Computed values

formula; theory; me* [m_0]; measured
rock salt cesium iodide; DFT-PBEsol; 0.34; CsI (CsCl type, Pm-3m): electron mass 0.96 m_e (polaron mass)